| Crystal | Space group | System | Theory | Remark | Result |
|---|---|---|---|---|---|
| RuCo | R-3m, rhombohedral | - | DFT-PBEsol | doubtful | net moment 0.53 μB/atom |
| WNbS2Te2 | - | 2D slab | DFT-PBE | - | density of states within about 0.2 eV of the Fermi level 0.637 states/eV per atom |
| Zn4S3O | Cm, monoclinic | biaxial ε_∥ = +1.2%, (010) plane | PBE+D3(BJ) | - | volume 17.7 Å³/atom |
| Ru3PtRh2 | P3m1, trigonal | biaxial ε_∥ = -2%, (0001) plane | DFT (LDA) | - | calculated band gap 0.00 eV |